Computed values

Task: estimate the harmonic transition-state theory on RPBE//rev-vdW-DF2 result for the elementary step Ir(CH2CHCH2)(CO)2* → Ir(CO)2* + CH2CHCH2* on Si-terminated IrSi(011) (b < a < c setting).
Answer: log10 of the forward rate constant in s⁻¹ at 200 °C 13.0, log10 of the forward rate constant in s⁻¹ at 300 °C 13.1, log10 of the forward rate constant in s⁻¹ at 400 °C 13.1 and log10(k_rev/s⁻¹) at 300 °C, per site at unit coverages 5.0

Task: estimate the harmonic transition-state theory on RPBE//rev-vdW-DF2 result for SiH3I* → SiH2I* + H* on Si-terminated TiSi(210) (b < c < a) (remark: it probably has a faster way to split).
Answer: log10 of the forward rate constant in s⁻¹ at 200 °C 11.8, log10 of the forward rate constant in s⁻¹ at 300 °C 12.1, log10 of the forward rate constant in s⁻¹ at 400 °C 12.3, log10(k_rev/s⁻¹) at 300 °C, per site at unit coverages 12.1 and log10 of the reaction probability per incident gas molecule at 300 °C 0.0

Task: estimate the harmonic transition-state theory on rev-vdW-DF2 result for *SiCl2CH2CHCH2 → *SiClCH2CHCH2 + *Cl on the Co/Si-terminated CoSi(100) facet (remark: this method missed its lab check on barriers).
Answer: log10 of the forward rate constant in s⁻¹ at 200 °C 9.7, log10 of the forward rate constant in s⁻¹ at 300 °C 10.2, log10 of the forward rate constant in s⁻¹ at 400 °C 10.5 and log10(k_rev/s⁻¹) at 300 °C, per site at unit coverages 10.1

Q: What does harmonic transition-state theory on rev-vdW-DF2 give for the decomposition of the OH adsorbate to H and O adatoms on tungsten (110) (remark: this method missed its lab check on barriers)?
A: The log10 of the forward rate constant in s⁻¹ at 200 °C is 9.1, the log10 of the forward rate constant in s⁻¹ at 300 °C is 9.8, the log10 of the forward rate constant in s⁻¹ at 400 °C is 10.4 and the log10(k_rev/s⁻¹) at 300 °C, per site at unit coverages is -2.1.

Q: What does harmonic transition-state theory on optB88-vdW//rev-vdW-DF2 give for H abstraction from adsorbed cyclo[CCH2CH2CHCHCH2CH2CH] giving adsorbed cyclo[CCH2CH2CHCHCHCH2CH] and adsorbed H on Al-terminated θ-CuAl2(001) (remark: the same calculation in rev-vdW-DF2 missed its lab check on barriers)?
A: The log10 of the forward rate constant in s⁻¹ at 200 °C is 2.0, the log10 of the forward rate constant in s⁻¹ at 300 °C is 3.8, the log10 of the forward rate constant in s⁻¹ at 400 °C is 5.2 and the log10(k_rev/s⁻¹) at 300 °C, per site at unit coverages is 4.8.

Q: What does harmonic transition-state theory on r²SCAN+rVV10//rev-vdW-DF2 give for the conversion of ZnF* + H* to Zn* + HF* over the rhodium (111) surface (remark: the same calculation in rev-vdW-DF2 missed its lab check on barriers; the saddle is only one stage's, and another may be higher; DFT didn't follow the whole path; the slab's lower magnetic state isn't used)?
A: The log10 of the forward rate constant in s⁻¹ at 200 °C, per site at unit coverages is 2.4, the log10 of the forward rate constant in s⁻¹ at 300 °C, per site at unit coverages is 4.2, the log10 of the forward rate constant in s⁻¹ at 400 °C, per site at unit coverages is 5.5 and the log10(k_rev/s⁻¹) at 300 °C, per site at unit coverages is 12.6.

Task: estimate the harmonic transition-state theory on RPBE//rev-vdW-DF2 result for cyclo[CH2CH2CH2CH2CH2CH2CH2CH2]* → cyclo[CH2CH2CH2CH2CH2CH2CH2CH]* + H* on Ir(211) (remark: the reactant is unbound in this method, so this means little).
Answer: log10 of the forward rate constant in s⁻¹ at 200 °C 9.6, log10 of the forward rate constant in s⁻¹ at 300 °C 10.2 and log10 of the forward rate constant in s⁻¹ at 400 °C 10.6

Q: What does harmonic transition-state theory on rev-vdW-DF2 give for SiI2CH2CHCH2(ads) → CH2CHCH2(ads) + SiI2(ads) on CoSi2(111) with Si termination (remark: this method missed its lab check on barriers)?
A: The log10 of the forward rate constant in s⁻¹ at 200 °C is 7.0, the log10 of the forward rate constant in s⁻¹ at 300 °C is 8.2, the log10 of the forward rate constant in s⁻¹ at 400 °C is 9.1 and the log10(k_rev/s⁻¹) at 300 °C, per site at unit coverages is 9.3.

Task: estimate the harmonic transition-state theory on RPBE//rev-vdW-DF2 result for the reaction AlH3F* → AlH3* + F* on Al-terminated RuAl(100).
Answer: log10 of the forward rate constant in s⁻¹ at 200 °C 5.2, log10 of the forward rate constant in s⁻¹ at 300 °C 6.7, log10 of the forward rate constant in s⁻¹ at 400 °C 7.7 and log10(k_rev/s⁻¹) at 300 °C, per site at unit coverages 9.0

Task: estimate the harmonic transition-state theory on r²SCAN+rVV10//rev-vdW-DF2 result for the reaction Ti(CH3NCH2)(N(CH3)2)3* → Ti(N(CH3)2)3* + CH3NCH2* on Al-terminated γ-TiAl(110) (remark: the same calculation in rev-vdW-DF2 missed its lab check on barriers; the energy of spin polarization is rev-vdW-DF2's; a lower path, on which other bonds change too, may exist; the slab's lower magnetic state isn't used).
Answer: log10 of the forward rate constant in s⁻¹ at 200 °C 5.9, log10 of the forward rate constant in s⁻¹ at 300 °C 7.3, log10 of the forward rate constant in s⁻¹ at 400 °C 8.3 and log10(k_rev/s⁻¹) at 300 °C, per site at unit coverages -0.9

Q: What does harmonic transition-state theory on optB88-vdW//rev-vdW-DF2 give for the reaction W((CH3)3CN)2(N(CH3)2)* → W((CH3)3CN)(N(CH3)2)* + (CH3)3CN* on Si-terminated tetragonal WSi2(112) (remark: the same calculation in rev-vdW-DF2 missed its lab check on barriers)?
A: The log10 of the forward rate constant in s⁻¹ at 200 °C is 2.1, the log10 of the forward rate constant in s⁻¹ at 300 °C is 4.1, the log10 of the forward rate constant in s⁻¹ at 400 °C is 5.6 and the log10(k_rev/s⁻¹) at 300 °C, per site at unit coverages is -1.8.

Task: estimate the harmonic transition-state theory on optB88-vdW//rev-vdW-DF2 result for the reaction RuCl2(CO)3* + SiH3* → RuCl(CO)3* + SiH3Cl* on Ru/Si-terminated CsCl-type RuSi(110) (remark: the same calculation in rev-vdW-DF2 missed its lab check on barriers; a lower path, on which other bonds change too, may exist; a much lower path may exist).
Answer: log10 of the forward rate constant in s⁻¹ at 200 °C, per site at unit coverages -3.9, log10 of the forward rate constant in s⁻¹ at 300 °C, per site at unit coverages -1.0, log10 of the forward rate constant in s⁻¹ at 400 °C, per site at unit coverages 1.0 and log10(k_rev/s⁻¹) at 300 °C, per site at unit coverages -4.8

Q: What does harmonic transition-state theory on r²SCAN+rVV10//rev-vdW-DF2 give for the reaction BOCH(CH2N(CH3)2)(CH3)* → dmap* + B* on Ni(111) (dmap: 1-dimethylamino-2-propoxide) (remark: the same calculation in rev-vdW-DF2 missed its lab check on barriers)?
A: The log10 of the forward rate constant in s⁻¹ at 200 °C is -10.1, the log10 of the forward rate constant in s⁻¹ at 300 °C is -6.1, the log10 of the forward rate constant in s⁻¹ at 400 °C is -3.3 and the log10(k_rev/s⁻¹) at 300 °C, per site at unit coverages is 2.7.

Q: What does harmonic transition-state theory on r²SCAN+rVV10//rev-vdW-DF2 give for loss of a C atom from CH3C* to the Mo(111) surface, leaving CH3* + C* (remark: the same calculation in rev-vdW-DF2 missed its lab check on barriers)?
A: The log10 of the forward rate constant in s⁻¹ at 200 °C is 2.1, the log10 of the forward rate constant in s⁻¹ at 300 °C is 4.1, the log10 of the forward rate constant in s⁻¹ at 400 °C is 5.5 and the log10(k_rev/s⁻¹) at 300 °C, per site at unit coverages is 2.9.

Task: estimate the harmonic transition-state theory on r²SCAN+rVV10//rev-vdW-DF2 result for the elementary step SiHI3* + * → SiI3* + H* on TaSi2(10-12) with Si termination (remark: the same calculation in rev-vdW-DF2 missed its lab check on barriers).
Answer: log10 of the forward rate constant in s⁻¹ at 200 °C 11.2, log10 of the forward rate constant in s⁻¹ at 300 °C 11.5, log10 of the forward rate constant in s⁻¹ at 400 °C 11.7, log10(k_rev/s⁻¹) at 300 °C, per site at unit coverages 0.5 and log10 of the reaction probability per incident gas molecule at 300 °C -0.6

Q: What does harmonic transition-state theory on r²SCAN+rVV10//rev-vdW-DF2 give for the loss of one H atom from adsorbed Ru(C2H5) to the Ru(0001) surface, leaving Ru(CH3CH)* and H* (remark: the same calculation in rev-vdW-DF2 missed its lab check on barriers)?
A: The log10 of the forward rate constant in s⁻¹ at 200 °C is 9.5, the log10 of the forward rate constant in s⁻¹ at 300 °C is 10.0, the log10 of the forward rate constant in s⁻¹ at 400 °C is 10.4 and the log10(k_rev/s⁻¹) at 300 °C, per site at unit coverages is 7.4.

Task: estimate the harmonic transition-state theory on rev-vdW-DF2 result for *PF2 → *PF + *F on the Al/Ir-terminated IrAl(110) facet (remark: this method missed its lab check on barriers; the saddle has no imaginary mode on a rigid slab; an earlier saddle may be higher).
Answer: log10 of the forward rate constant in s⁻¹ at 200 °C 10.1, log10 of the forward rate constant in s⁻¹ at 300 °C 10.6 and log10 of the forward rate constant in s⁻¹ at 400 °C 10.9

Task: estimate the harmonic transition-state theory on r²SCAN+rVV10//rev-vdW-DF2 result for the reaction Ti(CH3CH(CH3)O)4(NH)* + H* → Ti(CH3CH(CH3)O)3(NH)* + CH3CH(CH3)OH* on N/Ti-terminated TiN(100) (remark: the same calculation in rev-vdW-DF2 missed its lab check on barriers; the saddle is only one stage's, and another may be higher; DFT didn't follow the whole path).
Answer: log10 of the forward rate constant in s⁻¹ at 200 °C, per site at unit coverages -0.7, log10 of the forward rate constant in s⁻¹ at 300 °C, per site at unit coverages 1.7, log10 of the forward rate constant in s⁻¹ at 400 °C, per site at unit coverages 3.4 and log10(k_rev/s⁻¹) at 300 °C, per site at unit coverages 6.7

Task: estimate the harmonic transition-state theory on optB88-vdW//rev-vdW-DF2 result for the reaction Al(C2H5)3Br* + TaBr4* → Al(C2H5)2Br* + Ta(C2H5)Br4* on Al-terminated Al3Ta(110) (remark: the same calculation in rev-vdW-DF2 missed its lab check on barriers; the barrier may be too low, as DFT didn't follow the whole path).
Answer: log10 of the forward rate constant in s⁻¹ at 200 °C, per site at unit coverages -7.6, log10 of the forward rate constant in s⁻¹ at 300 °C, per site at unit coverages -4.1, log10 of the forward rate constant in s⁻¹ at 400 °C, per site at unit coverages -1.7 and log10(k_rev/s⁻¹) at 300 °C, per site at unit coverages 1.9

Task: estimate the harmonic transition-state theory on RPBE//rev-vdW-DF2 result for the splitting of surface-bound AlH(CH3)2 into surface-bound Al(CH3)2 and H on the Al/Ni-terminated (110) face of NiAl already carrying 8.5 CO adsorbates per square nanometer (A = 0.94 nm²) (remark: the reactant is unbound in this method, so this means little).
Answer: log10 of the forward rate constant in s⁻¹ at 200 °C 9.8, log10 of the forward rate constant in s⁻¹ at 300 °C 10.3 and log10 of the forward rate constant in s⁻¹ at 400 °C 10.6

Q: What does harmonic transition-state theory on rev-vdW-DF2 give for the MoSi2(110) surface step SiH2F(a) → SiH2(a) + F(a) (tetragonal phase, Mo/Si-terminated) (remark: this method missed its lab check on barriers)?
A: The log10 of the forward rate constant in s⁻¹ at 200 °C is 4.0, the log10 of the forward rate constant in s⁻¹ at 300 °C is 5.7, the log10 of the forward rate constant in s⁻¹ at 400 °C is 6.8 and the log10(k_rev/s⁻¹) at 300 °C, per site at unit coverages is 6.5.

Q: What does harmonic transition-state theory on rev-vdW-DF2 give for the reaction H2O* → OH* + H* on Al/Co-terminated CoAl(110) (remark: this method missed its lab check on barriers)?
A: The log10 of the forward rate constant in s⁻¹ at 200 °C is 9.1, the log10 of the forward rate constant in s⁻¹ at 300 °C is 9.6, the log10 of the forward rate constant in s⁻¹ at 400 °C is 10.0, the log10(k_rev/s⁻¹) at 300 °C, per site at unit coverages is -0.2 and the log10 of the reaction probability per incident gas molecule at 300 °C is -1.8.

Q: What does harmonic transition-state theory on rev-vdW-DF2 give for the reaction TiI4* + SiH3* → TiI3* + SiH3I* on Si/Ti-terminated C54-TiSi2(131) (axes a < b < c) (remark: this method missed its lab check on barriers; the saddle has no imaginary mode on a rigid slab)?
A: The log10 of the forward rate constant in s⁻¹ at 200 °C, per site at unit coverages is -1.1, the log10 of the forward rate constant in s⁻¹ at 300 °C, per site at unit coverages is 1.3, the log10 of the forward rate constant in s⁻¹ at 400 °C, per site at unit coverages is 3.1 and the log10(k_rev/s⁻¹) at 300 °C, per site at unit coverages is 5.5.

Q: What does harmonic transition-state theory on RPBE//rev-vdW-DF2 give for the reaction Ti(N(CH3)2)3(Cp)* + H* → Ti(N(CH3)2)2(Cp)* + HN(CH3)2* on Al-terminated Al3Ti(110) (remark: a lower path, on which other bonds change too, may exist; only an estimate, as no saddle converged)?
A: The log10 of the forward rate constant in s⁻¹ at 200 °C, per site at unit coverages is -0.1, the log10 of the forward rate constant in s⁻¹ at 300 °C, per site at unit coverages is 2.2, the log10 of the forward rate constant in s⁻¹ at 400 °C, per site at unit coverages is 3.8 and the log10(k_rev/s⁻¹) at 300 °C, per site at unit coverages is -5.8.

Task: estimate the harmonic transition-state theory on optB88-vdW//rev-vdW-DF2 result for the reaction NiCl* + H* → Ni* + HCl* on Ni/Si-terminated NiSi(111) (remark: the same calculation in rev-vdW-DF2 missed its lab check on barriers).
Answer: log10 of the forward rate constant in s⁻¹ at 200 °C, per site at unit coverages -9.1, log10 of the forward rate constant in s⁻¹ at 300 °C, per site at unit coverages -5.1, log10 of the forward rate constant in s⁻¹ at 400 °C, per site at unit coverages -2.3 and log10(k_rev/s⁻¹) at 300 °C, per site at unit coverages 8.7

Q: What does harmonic transition-state theory on rev-vdW-DF2 give for the reaction Ni(tmeda)Cl2* + SiI3* → Ni(tmeda)Cl* + SiClI3* on Si-terminated NiSi2(111) (tmeda: tetramethylethylenediamine) (remark: this method missed its lab check on barriers; the path may rise further; only an estimate, as no saddle converged)?
A: The log10 of the forward rate constant in s⁻¹ at 200 °C, per site at unit coverages is 3.7, the log10 of the forward rate constant in s⁻¹ at 300 °C, per site at unit coverages is 5.1, the log10 of the forward rate constant in s⁻¹ at 400 °C, per site at unit coverages is 6.2 and the log10(k_rev/s⁻¹) at 300 °C, per site at unit coverages is 1.1.

Task: estimate the harmonic transition-state theory on RPBE//rev-vdW-DF2 result for the reaction SiCH3* → CH3* + Si* on Si-terminated Mo3Si(110).
Answer: log10 of the forward rate constant in s⁻¹ at 200 °C 0.0, log10 of the forward rate constant in s⁻¹ at 300 °C 2.2, log10 of the forward rate constant in s⁻¹ at 400 °C 3.7 and log10(k_rev/s⁻¹) at 300 °C, per site at unit coverages 4.1

Q: What does harmonic transition-state theory on r²SCAN+rVV10//rev-vdW-DF2 give for the reaction N(CH3)2* → CH3NCH2* + H* on Si-terminated PtSi(011) (axes b < a < c) (remark: the same calculation in rev-vdW-DF2 missed its lab check on barriers)?
A: The log10 of the forward rate constant in s⁻¹ at 200 °C is 5.3, the log10 of the forward rate constant in s⁻¹ at 300 °C is 6.5, the log10 of the forward rate constant in s⁻¹ at 400 °C is 7.3 and the log10(k_rev/s⁻¹) at 300 °C, per site at unit coverages is 5.5.

Q: What does harmonic transition-state theory on rev-vdW-DF2 give for the reaction Zr(N(CH3)2)4* + H* → Zr(N(CH3)2)3* + HN(CH3)2* on Si-terminated ZrSi2(021) (axes c < a < b) (remark: this method missed its lab check on barriers; the saddle is only one stage's, and another may be higher; a much lower path may exist; DFT didn't follow the whole path)?
A: The log10 of the forward rate constant in s⁻¹ at 200 °C, per site at unit coverages is -0.4, the log10 of the forward rate constant in s⁻¹ at 300 °C, per site at unit coverages is 2.2, the log10 of the forward rate constant in s⁻¹ at 400 °C, per site at unit coverages is 4.0 and the log10(k_rev/s⁻¹) at 300 °C, per site at unit coverages is 1.5.

Task: estimate the harmonic transition-state theory on r²SCAN+rVV10//rev-vdW-DF2 result for the reaction Mo((CH3)3CN)2(N(CH3)2)2(NH2)* → Mo((CH3)3CN)2(N(CH3)2)2* + NH2* on Mo/N-terminated β-Mo2N(001) (remark: the same calculation in rev-vdW-DF2 missed its lab check on barriers).
Answer: log10 of the forward rate constant in s⁻¹ at 200 °C 9.0, log10 of the forward rate constant in s⁻¹ at 300 °C 9.8, log10 of the forward rate constant in s⁻¹ at 400 °C 10.4 and log10(k_rev/s⁻¹) at 300 °C, per site at unit coverages -0.5

Q: What does harmonic transition-state theory on rev-vdW-DF2 give for *CH2 → *CH + *H on the Al/Sc-terminated Al3Sc(111) facet (remark: this method missed its lab check on barriers)?
A: The log10 of the forward rate constant in s⁻¹ at 200 °C is 1.1, the log10 of the forward rate constant in s⁻¹ at 300 °C is 3.2, the log10 of the forward rate constant in s⁻¹ at 400 °C is 4.7 and the log10(k_rev/s⁻¹) at 300 °C, per site at unit coverages is 6.1.

Task: estimate the harmonic transition-state theory on rev-vdW-DF2 result for decomposition of adsorbed P(CH3)3 to adsorbed P(CH3)2 and adsorbed CH3 on the Cu(111) surface (remark: this method missed its lab check on barriers).
Answer: log10 of the forward rate constant in s⁻¹ at 200 °C -4.4, log10 of the forward rate constant in s⁻¹ at 300 °C -1.4, log10 of the forward rate constant in s⁻¹ at 400 °C 0.7, log10(k_rev/s⁻¹) at 300 °C, per site at unit coverages 5.0 and log10 of the reaction probability per incident gas molecule at 300 °C -5.6